We ran transition-state theory on r²SCAN+rVV10 on the reaction [C4H9S]* + Mo(PhEt)2 → [C4H9S]Mo(PhEt)* + PhEt (Mo(PhEt)2 = bis(ethylbenzene)molybdenum) at a full inhibitor layer of butanethiol (bound by BuSH → C4H9S* + ½ H2; 6.1 per nm²) on bare W(110) (1.48 nm² cell, gas at 10 Pa) (remark: not checked against measurements; from a constrained structure, not a true saddle; its electronic state is in doubt; with estimated vibrations) and found that its log10 of the prefactor of the reaction from the adsorbed state in s⁻¹ (250 °C) is 11.6 and its log10 of the rate constant of the reaction from the adsorbed state in s⁻¹ (250 °C) is -79.4.
We ran transition-state theory on r²SCAN+rVV10 on the reaction Ru(tmm)(CO)3 → Ru(tmm)(CO)2* + CO* (Ru(tmm)(CO)3 = tricarbonyl(trimethylenemethane)ruthenium) at a full inhibitor layer of 1,3-diisopropylimidazol-2-ylidene (bound by IiPr → C9H15N2* + ½ H2; 1.9 per nm²) on clean Ru(0001) surface (1.57 nm² cell, gas at 10 Pa) (remark: not checked against measurements; a higher saddle may lie on the way; a spectator ligand has slipped on or left its metal; from a constrained structure, not a true saddle; the inhibitors move aside, over an unknown barrier; with estimated vibrations) and found that its log10 of the prefactor of the reaction from the adsorbed state in s⁻¹ (250 °C) is 12.5 and its log10 of the rate constant of the reaction from the adsorbed state in s⁻¹ (250 °C) is -1.7.
When the reaction O-[C3H9Si]* + MoCl5 → O-MoCl4* + [C3H9Si]Cl at a full inhibitor layer of (dimethylamino)trimethylsilane (bound by SiMe3(NMe2) + H* → SiC3H9* + C2H7N; 3.9 per nm²), less one molecule per cell, on amorphous Ta2O5 with 4.7 OH/nm² (1.27 nm² cell, gas at 10 Pa) is calculated with transition-state theory on r²SCAN+rVV10 (remark: not checked against measurements; one patch of a glass that a learned potential made; the slab has a lower form; with estimated vibrations), the log10 of the prefactor of the reaction from the adsorbed state in s⁻¹ (400 °C) is 12.4.
When the reaction [C6H6N]* + GaMe3 → Me* + [C6H6N]GaMe2 (GaMe3 = trimethylgallium) at a full inhibitor layer of aniline (bound by aniline → C6H6N* + ½ H2; 4.5 per nm²) on bare TiN(100) (1.78 nm² cell, gas at 10 Pa) is calculated with transition-state theory on r²SCAN+rVV10 (remark: not checked against measurements; a higher saddle may lie on the way; from a constrained structure, not a true saddle; with estimated vibrations), the log10 of the prefactor of the reaction from the adsorbed state in s⁻¹ (250 °C) is 10.0 and the log10 of the rate constant of the reaction from the adsorbed state in s⁻¹ (250 °C) is -12.5.
We ran transition-state theory on r²SCAN+rVV10 on the reaction Hf(NMe2)4 → Hf(NMe2)3* + NMe2* (Hf(NMe2)4 = tetrakis(dimethylamido)hafnium) at a full inhibitor layer of 3-hexyne (bound by hexyne → C6H9* + ½ H2; 3.2 per nm²), less one molecule per cell, on clean distorted cubic-phase TaN(100) (1.54 nm² cell, gas at 10 Pa) (remark: not checked against measurements; from a constrained structure, not a true saddle; its electronic state is in doubt; the ideal slab's distortion is peculiar to this cell; with estimated vibrations) and found that its log10 of the prefactor of the reaction from the adsorbed state in s⁻¹ (250 °C) is 8.4 and its log10 of the rate constant of the reaction from the adsorbed state in s⁻¹ (250 °C) is -5.1.
When the reaction Hf(NMe2)4 → Hf(NMe2)3* + NMe2* (Hf(NMe2)4 = tetrakis(dimethylamido)hafnium) at a full inhibitor layer of butanethiol (bound by BuSH → C4H9S* + ½ H2; 5.9 per nm²) on clean Cu(100) surface (1.01 nm² cell, gas at 10 Pa) is calculated with transition-state theory on r²SCAN+rVV10 (remark: not checked against measurements; a surface atom is drawn up, over an unknown barrier; from a constrained structure, not a true saddle; its electronic state is in doubt; with estimated vibrations), the log10 of the prefactor of the reaction from the adsorbed state in s⁻¹ (250 °C) is 9.9 and the log10 of the rate constant of the reaction from the adsorbed state in s⁻¹ (250 °C) is -30.7.
We ran transition-state theory on r²SCAN+rVV10 on the reaction NH2* + OctPO3H2 → C8H18O3P* + NH3 (OctPO3H2 = octylphosphonic acid) on a-Si3N4 with an areal density of 4.3 per nm² for NH2 and 4.3 per nm² for NH (2.33 nm² cell, gas at 10 Pa) (remark: this method missed its lab check on sticking probabilities; its edge-sharing tetrahedra may be unusually reactive; one patch of a glass that a learned potential made; the slab has a lower form) and found that its log10 of the prefactor of the reaction from the adsorbed state in s⁻¹ (250 °C) is 11.7, its log10 of the rate constant of the reaction from the adsorbed state in s⁻¹ (250 °C) is 4.7 and its log10 of the reaction probability per collision (250 °C) is -0.1.
When the reaction MoO2Cl2 → MoO2Cl* + Cl* at a full inhibitor layer of butanethiol (bound by BuSH + F* → C4H9S* + HF; 4.2 per nm²) on a-HfO2 with 6.7 F/nm² (1.19 nm² cell, gas at 10 Pa) is calculated with transition-state theory on r²SCAN+rVV10 (remark: not checked against measurements; from a constrained structure, not a true saddle; one patch of a glass that a learned potential made; the slab has a lower form; with estimated vibrations), the log10 of the prefactor of the reaction from the adsorbed state in s⁻¹ (400 °C) is 13.2 and the log10 of the rate constant of the reaction from the adsorbed state in s⁻¹ (400 °C) is 3.2.
We ran transition-state theory on r²SCAN+rVV10 on the reaction Si-H* + Ru(PhEt)(Et-chd) → Si-Ru(PhEt)(Et-chd·H)* (Ru(PhEt)(Et-chd) = (1-ethyl-1,4-cyclohexadiene)(ethylbenzene)ruthenium) on alpha-cristobalite SiO2(101) with 4.9 surface Si-H sites/nm² (1.63 nm² cell, gas at 10 Pa) (remark: this method missed its lab check on sticking probabilities; a lower path may exist; with estimated vibrations) and found that its log10 of the prefactor of the reaction from the adsorbed state in s⁻¹ (250 °C) is 13.4 and its log10 of the rate constant of the reaction from the adsorbed state in s⁻¹ (250 °C) is -1.8.
When the reaction RuCp2 → Ru(C5H5)* + C5H5* (RuCp2 = bis(cyclopentadienyl)ruthenium) on bare Co(0001) (0.84 nm² cell, gas at 10 Pa) is calculated with transition-state theory on r²SCAN+rVV10 (remark: this method missed its lab check on sticking probabilities; a higher saddle may lie on the way; crowded by its periodic images; the adsorbed molecule has a nearly broken bond), the log10 of the prefactor of the reaction from the adsorbed state in s⁻¹ (250 °C) is 12.0 and the log10 of the rate constant of the reaction from the adsorbed state in s⁻¹ (250 °C) is 3.4.
We ran transition-state theory on r²SCAN+rVV10 on the reaction Mo(cht)(CO)3 → Mo(cht)(CO)2* + CO* (Mo(cht)(CO)3 = tricarbonyl(cycloheptatriene)molybdenum) at a full inhibitor layer of bis(dimethylamino)dimethylsilane (bound by SiMe2(NMe2)2 → SiC6H17N2* + ½ H2; 2.0 per nm²) on clean Mo(110) surface (1.54 nm² cell, gas at 10 Pa) (remark: not checked against measurements; from a constrained structure, not a true saddle; the inhibitors move aside, over an unknown barrier; the rate leaves out the wait in a deeper state, so may be far too fast; the top may be a constrained point on the way into the layer; with estimated vibrations) and found that its log10 of the prefactor of the reaction from the adsorbed state in s⁻¹ (250 °C) is 10.1.
When the reaction Si-H* + HfCp(NMe2)3 → Si-Hf(C5H5)(NMe2)2* + HNMe2 (HfCp(NMe2)3 = (cyclopentadienyl)tris(dimethylamido)hafnium) on H/Si0.5Ge0.5(100)-(2×1) (two H per dimer, one on each atom) (1.22 nm² cell, gas at 10 Pa) is calculated with transition-state theory on r²SCAN+rVV10 (remark: this method missed its lab check on sticking probabilities; one random arrangement of the alloy; with estimated vibrations), the log10 of the prefactor of the reaction from the adsorbed state in s⁻¹ (250 °C) is 12.7 and the log10 of the rate constant of the reaction from the adsorbed state in s⁻¹ (250 °C) is 7.3.
When the reaction Ru(tmm)(CO)3 → Ru(tmm)(CO)2* + CO (Ru(tmm)(CO)3 = tricarbonyl(trimethylenemethane)ruthenium) at a full inhibitor layer of ethanol (bound by EtOH + OH* → C2H5O* + H2O; 5.7 per nm²) on wurtzite-type CoO(0001) surface with a bridging OH coverage of 5.7 nm⁻² (model of the native oxide of Co) (1.40 nm² cell, gas at 10 Pa) is calculated with transition-state theory on r²SCAN+rVV10 (remark: not checked against measurements; from a constrained structure, not a true saddle; the inhibitors move aside, over an unknown barrier; with estimated vibrations), the log10 of the prefactor of the reaction from the adsorbed state in s⁻¹ (250 °C) is 13.0 and the log10 of the rate constant of the reaction from the adsorbed state in s⁻¹ (250 °C) is -30.5.
When the reaction [C5H14NSi]* + Hf(NMe2)4 → NMe2* + [C5H14NSi]Hf(NMe2)3* (Hf(NMe2)4 = tetrakis(dimethylamido)hafnium) at a full inhibitor layer of (dimethylamino)trimethylsilane (bound by SiMe3(NMe2) → SiC5H14N* + ½ H2; 2.0 per nm²) on clean Rh(111) surface (0.99 nm² cell, gas at 10 Pa) is calculated with transition-state theory on r²SCAN+rVV10 (remark: not checked against measurements; from a constrained structure, not a true saddle; r2SCAN+rVV10's magnetism here may be an artefact; with estimated vibrations), the log10 of the prefactor of the reaction from the adsorbed state in s⁻¹ (250 °C) is 8.5 and the log10 of the rate constant of the reaction from the adsorbed state in s⁻¹ (250 °C) is -27.3.
We ran transition-state theory on r²SCAN+rVV10 on the reaction [C6H5FN]* + MoCl5 → Cl* + [C6H5FN]MoCl4 at a full inhibitor layer of FC6H4NH2 (bound by FC6H4NH2 + OH* → C6H5NF* + H2O; 3.6 per nm²), less one molecule per cell, on amorphous Al2O3 with 7.2 OH per nm² (1.11 nm² cell, gas at 10 Pa) (remark: not checked against measurements; from a constrained structure, not a true saddle; one patch of a glass that a learned potential made; the products lie above the transition state; the slab has a lower form; with estimated vibrations) and found that its log10 of the prefactor of the reaction from the adsorbed state in s⁻¹ (400 °C) is 13.2 and its log10 of the rate constant of the reaction from the adsorbed state in s⁻¹ (400 °C) is 5.2.